## cubic diamond (C), substitutional nickel atom, charge +1, spin 1/2, about C2v symmetry, nucleus: C with 4 C at 1.53 to 1.55 Å, 3.84 Å from the atom with the most spin, mean of 4 alike
HSE06 results
isotropic ¹³C hyperfine coupling a: 12.5 MHz
axial ¹³C hyperfine coupling b (A∥ = a + 2b): 2.26 MHz
net spin on the atom (in its Voronoi cell): 0.016 electrons
net s spin on the atom (in its PAW sphere): 0.002 electrons
net p spin on the atom (in its PAW sphere): 0.011 electrons

## 3C-SiC (#216), gold-on-silicon substitution, 3C polytype, charge +1, spin 1, about C1 symmetry, nucleus: C with 4 Si at 1.88 to 1.89 Å, 2.92 Å from the atom with the most spin, mean of 3 alike
PBEsol on HSE06 geometries results
remark: the ground state is unsure
isotropic ¹³C hyperfine coupling a: 5.98 MHz
axial ¹³C hyperfine coupling b (A∥ = a + 2b): 1.85 MHz
net spin on the atom (in its Voronoi cell): 0.034 electrons